Within DFT-r2SCAN, Ge₃SiO₈ (No. 14) is found to have a net magnetic moment of 0.0 μB/atom. Within DFT-r2SCAN, Cs3AgAl4O8 (P-1) (temperature: 300) is found to have a lattice thermal conductivity in its best direction at 300 K by the Boltzmann equation in r2SCAN of 1.91 W/(m K), a mean lattice thermal conductivity with one isotope of each element at 300 K by the Boltzmann equation in r2SCAN of 1.24 W/(m K), a share of the heat-carrying phonons' scattering that is by four-phonon collisions at 300 K by the Boltzmann equation in r2SCAN of 12.1 %, a free path beyond which half of the heat is carried at 300 K by the Boltzmann equation in r2SCAN of 2.4 nm, a lattice thermal conductivity along a at 300 K by the Boltzmann equation in r2SCAN of 1.90 W/(m K) and a lattice thermal conductivity along b at 300 K by the Boltzmann equation in r2SCAN of 0.49 W/(m K). Within DFT-r2SCAN, MnIr₈ (No. 139) is found to have a largest atomic moment of 3.32 μB, a magnetisation of 0.11 T, a size of the spin polarisation at Fermi level of 5 % and a lead of parallel spins over the best other order of 187 meV per magnetic atom. Rb₆NaYZr₂As₆ (No. 72) was studied in an independent-particle absorption spectrum (r²SCAN, shifted to HSE06's gap), where its long-wave birefringence by independent particles equals 0.479, its spread of the onset of absorption between polarisations equals 0.42 eV, its long-wave refractive index by independent particles equals 2.47, its electronic permittivity by independent particles equals 6.10, its limiting solar efficiency of a film 100 nm thick equals 20.2 % and its calculated height of the onset of absorption above the band gap equals 0.31 eV. Within DFT-r2SCAN, Mg₂MnTi₃O₈ (No. 160) is found to have a net magnetic moment of 0.2 μB/atom. Within r²SCAN, with independent particles, Tm₂BiO₂ (No. 139) is found to have a film's extinction coefficient k at 365 nm of 0.69 and a film's refractive index n at 365 nm of 2.84. Within r²SCAN+U, MnHfO₃ (No. 148) is found to have a bulk modulus of 161 GPa. Ba₂MoO₄ (No. 139) was studied in DFT-r2SCAN, where its calculated band gap equals 0.0 eV. Within r²SCAN+rVV10, diarsenic trisulfide (No. 166) is found to have a formation energy of -0.1 eV/atom. Measurements on As2S3 (α, orpiment, P21/c) find a formation enthalpy of -0.178 eV/atom (298.15 K). MgBeS₂ (No. 122) (temperature: 300) was studied in r²SCAN+rVV10, where its lattice thermal conductivity along c at 300 K by the Boltzmann equation in r2SCAN equals 21.27 W/(m K). LaOs₃IrSb₁₂ (No. 148) was studied in DFT-HSE06, where its calculated least direct gap equals 1.22 eV. BeSiAs₂(110) surface (No. 112) was studied in DFT-r2SCAN, where its surface energy equals 1.0 J/m2.